titanium selenide (Ti3Se4) in C2/m, no. 12, at 2 GPa | TM | DOS near E_F (about ±0.2 eV): 0.714 states/eV per atom | DOS spin polarization near E_F: 13.07 %
magnesium vanadium oxide (Mg2V3O8) in C2/m, no. 12 | PBEsol | computed VBM–CBM gap: 0.00 eV
zirconium niobium titanium germanide (Zr3NbTi2Ge4) in Amm2, no. 38, -0.8% biaxial strain in the (100) plane | WC | DOS near E_F (about ±0.2 eV): 0.869 states/eV per atom
sodium hexafluorochromate(III) in P-31c, no. 163 | PBE0 | magnetic moment per atom: 0.30 μB per atom